formula & symmetry & functional & volume [Å³ per atom] \\
\hline
rhombohedral PdZrF$_6$ & R$\bar{3}$, rhombohedral & r²SCAN & 15.5 \\